DFT-LDA predicts that WTiC2 (P31m) has a density of states within about 0.4 eV of the Fermi level of 0.467 states/eV per atom.
r2SCAN meta-GGA predicts that the (100) surface of AgTaO3 (P4/mbm) (5.5 Å film) has a theoretical band gap of 2.74 eV.
BEEF-vdW predicts that the Al4NP3(11-20) surface (#160) (5.5 Å thick layer) has a theoretical smallest direct gap of 0.710 eV.
rev-vdW-DF2 predicts that HfZr5S2Se10 (#1) (remark: doubtful: the gap is so narrow that the bands may be inverted) has a hole mass (harmonic mean over directions) of 0.465 m_e.
DFT (PBEsol) gives P substituting for N in Nb8CN4 (P4/mmm) (12.5% P) a density of states within about 0.4 eV of the Fermi level of 0.563 states/eV per atom.
HSE06 hybrid DFT gives the La4InGa3(11-20) surface (#166) (8.0 Å thick layer) (remark: doubtful: the cell's symmetry or starting geometry may have kept it from a lower structure) a work function of 3.28 eV.
r2SCAN meta-GGA gives a neutral Ge vacancy (site 4 of 7) in SnGe7SeTe7 (P1) (32-atom cell, from the pure elements) (remark: doubtful: it includes the strain energy of another functional's geometry) a formation energy of -0.13 eV.
HISS+SOC predicts that the (010) surface of Ba7Sb4O (C2/m) (8.5 Å film) has a theoretical smallest direct gap of 0.998 eV.
PET-MAD-S 1.6 (machine-learned potential) predicts that In3Ga2AlP4Sb2 (#8) has a shear modulus (Hill average) of 31.29 GPa, a Young's modulus (Hill average) of 79.83 GPa, a highest zone-centre vibration of the computed cell of 406.0 cm⁻¹, an energy of mixing from In5AlP4Sb2 and Ga5AlP4Sb2 in the Cm structure of 23.19 meV/atom, a Poisson's ratio (Hill average) of 0.275 and a Vickers hardness (empirical estimate) of 4.725 GPa.
HSE06 hybrid DFT gives Rb4Mg4BiAs3 (#107) a density of 3.926 g/cm³, a mean distance to the nearest neighbour of 3.032 Å, a lattice constant a of 6.647 Å, a lattice constant c of 16.71 Å, a mean distance from As to its 4 nearest neighbours of 2.740 Å and a mean distance from Bi to its 4 nearest neighbours of 2.954 Å.
HSE06 hybrid DFT predicts that Zn incorporated on the Si sublattice in thortveitite (Sc2Si2O7) (#12) (on 1 of 8 sublattice sites) has a theoretical widest gap near the Fermi level of 4.044 eV, a theoretical gap between filled and empty levels of 1.953 eV, a net spin moment of the cell of 2 μB and a largest spin moment on one atom of 0.829 μB.
r2SCAN meta-GGA predicts that Hf4AuZnC2 (#187) has a lattice constant a of 3.271 Å, a lattice constant c of 14.10 Å, a density of 12.71 g/cm³, a mean distance to the nearest neighbour of 2.440 Å and a shortest distance between two atoms of 2.266 Å.
DFT-LDA predicts that Te incorporated on the Se sublattice in LiCuGa2Se4 (#121) (dopant: Te, 12.5%) has a theoretical gap between filled and empty levels of 0.119 eV.
HSE06 hybrid DFT predicts that the Y4AgAl3(110) surface (#123) (5.0 Å thick layer) (remark: doubtful: it includes the strain energy of another functional's geometry) has a surface energy of 1.11 J/m².
optB88-vdW predicts that the CaY5Ru4(101) surface (#123) (10.0 Å thick layer) has a work function of 3.47 eV.
OFR2 gives Pt incorporated on the Cu sublattice (site 2 of 6) in Cu15In4 (#123) (dopant: Pt, 3.33%) a density of states within about 0.4 eV of the Fermi level of 0.323 states/eV per atom.